Calculated properties

| formula | system | method | remark | result |
|---|---|---|---|---|
| Si(100)-(2×1) with every dimer capped by one OH and one H, the OH groups aligned on one side of the row | C atom (in C5H8O2; bonded to H and 2 C) of reacted acetylacetone (enol) (inserted into a surface Si-Si bond), adsorbate coverage of 0.85 per nm² | r2SCAN ΔSCF on r2SCAN+rVV10 geometries | not checked against measurements; other products may be lower | core-level C 1s binding-energy shift (relative to C bonded to H and 2 C in gaseous Hacac) -1.54 eV; initial-state part of the C 1s shift (relative to C bonded to H and 2 C in gaseous Hacac) 0.16 eV; final-state (screening) part of the C 1s shift (relative to C bonded to H and 2 C in gaseous Hacac) -1.70 eV |
| SiO2 glass of ordinary density modelled by the bond-switching method | one triplet O2 molecule, lowest-energy site in one cell, centered 3.02 Å from the nearest atom of the pristine glass, shortest O–O contact 3.02 Å | rev-vdW-DF2 on r2SCAN+rVV10 geometries | not checked against measurements; the glass is a bond-switching model; the search can miss sites where the gas takes an electron or reacts | solution energy (from the free gas, negative if bound) -0.24 eV |
| F on O's site in amorphous InGaZnO4 | charge +1, as a fluoride ion, with F bonded to Ga at 1.96 Å, Zn at 1.96 Å | DFT-r2SCAN | a learned potential made the glass | highest harmonic wavenumber of the defect's atoms, with the host held 459 cm-1; Bader charge of that F -0.80 e |
| the gas-phase dissociative electron attachment e⁻ + MoCl3Br2 → MoCl2Br2⁻ + Cl | - | r2SCAN-D4//ωB97X-D3(BJ) | not checked against measurements | thermochemical threshold energy at 0 K -0.55 eV |
| CCH2CH2CCCH2CHC(ads) → CCH2CH2CCCHCHC(ads) + H(ads) on the Ru(0001) surface | - | RPBE//rev-vdW-DF2 | not checked against measurements | reaction energy (each species adsorbed separately) -0.02 eV |
| (111)-cut slab of cubic HfO2 (P-43m) with 5 cationic layers and vacuum on both sides | at +3% biaxial strain, bare, held to its symmetry | one-shot HSE06 on r2SCAN+rVV10 orbitals and geometries | this method missed its lab check; keeps its phase only while its symmetry is held; the k-mesh can miss a band edge | ionisation energy (from the bulk band edge, polarization's positive face) 8.15 eV; ionisation energy (from the bulk band edge, polarization's negative face) 8.11 eV |
| CH3C(O)CC(CH3)O/Ir(111) | - | rev-vdW-DF2 | this method missed its lab check | formation energy (against CH4(g), H2O(g) and H2(g)) 4.31 eV |
| a-InGaZnO (In:Ga:Zn = 2:1:1) | O atom (bonded to 2 Ga and 2 Zn; 3.26 Å from the defect) at interstitial H (charge -1; as a hydroxyl; nearest metals Zn at 2.4 Å, Zn at 2.5 Å, In at 2.6 Å, In at 2.8 Å and In at 3.0 Å) | HSE06 on r2SCAN geometries | such values missed their lab check; a learned potential made the glass; metals trap two of the electrons, and in HSE06 such forms are almost never as stable as charge +1 | quadrupole coupling C_Q of ¹⁷O 2.07 MHz |
| Si4O5N2/Si(001) | Si atom (bonded to 1 O at 1.65 Å and 3 Si at 2.35 to 2.37 Å; 4.1 Å from the defect's centre; 2.3 Å into the Si from the interface) at interstitial H (charge -1; 0.7 Å into the Si from the interface) in a stack | DFT-HSE06 | one small model of the interface | intrinsic-atomic-orbital (IAO) charge of Si (ground state) 0.45 e |
| CuCp adsorbed on Al-terminated θ-CuAl2(001) | - | RPBE//rev-vdW-DF2 | the same calculation in rev-vdW-DF2 missed its lab check | formation energy (against Cu(s), CH4(g) and H2(g)) 6.23 eV |
| SiOH(ads) → OH(ads) + Si(ads) on the W(110) surface | - | RPBE//rev-vdW-DF2 | not checked against measurements | reaction energy (each species adsorbed separately) 0.19 eV |
| wz-GaN with a cation-site Gd concentration of 4.17% | stress-free, Ga46Gd2N48 SQS supercell, one configuration | DFT-PBEsol | not checked against measurements | lattice constant a 3.209 Å; lattice constant c 5.213 Å |